Computed values

CuGaxB1−xSe2 (x = 0.875) (space group I-42d), random solid solution by HSE06 hybrid DFT → calculated band gap 1.48 eV
Ca2Ru0.5Sb1.5O7 (space group Fd-3m), random alloy by HSE06 hybrid DFT → calculated band gap 0.82 eV